First-principles data

Cs2Ag3H5 (C2/m) (on the lattice of Cs2Na3H5) was studied in r2SCAN+D4, where its computed Eg^dir equals 1.563 eV.